formula; case; functional; remark; result
β-Si₃N₄; Si_N-O_N complex, net charge 0, at the N lattice position having 3 Si atoms 1.73 to 1.74 Å away; r2SCAN; such values missed their lab check; "initial-state N 1s binding-energy shift from the perfect crystal (one atom 3.8 Å from the defect's centre, the higher in value of 2 sorts there) 0.05 eV; initial-state N 1s binding-energy shift from the perfect crystal (one atom 3.9 Å from the defect's centre) 0.31 eV; initial-state N 1s binding-energy shift from the perfect crystal (one atom 4.1 Å from the defect's centre) 0.19 eV; initial-state N 1s binding-energy shift from the perfect crystal (one atom 4.6 Å from the defect's centre) 0.10 eV"
AlN; N_Al, charge state 0; r2SCAN; such values missed their lab check; "initial-state N 1s binding-energy shift from the perfect crystal (one atom 0.0 Å from the defect's centre) 4.98 eV; initial-state N 1s binding-energy shift from the perfect crystal (one atom 1.5 Å from the defect's centre) 2.00 eV; initial-state N 1s binding-energy shift from the perfect crystal (mean over 2 atoms 1.6 Å from the defect's centre) 1.89 eV; initial-state N 1s binding-energy shift from the perfect crystal (one atom 2.9 Å from the defect's centre, the lower in value of 2 sorts there) -0.08 eV; initial-state N 1s binding-energy shift from the perfect crystal (mean over 2 atoms 2.9 Å from the defect's centre, the higher in value of 2 sorts there) 0.03 eV; initial-state N 1s binding-energy shift from the perfect crystal (one atom 3.1 Å from the defect's centre) -1.58 eV"
GaN; Ptᵢ, charge state 0; r2SCAN; such values missed their lab check; "initial-state N 1s binding-energy shift from the perfect crystal (one atom 3.4 Å from the defect's centre, the higher in value of 2 sorts there) 0.27 eV; initial-state N 1s binding-energy shift from the perfect crystal (one atom 3.5 Å from the defect's centre) 0.12 eV"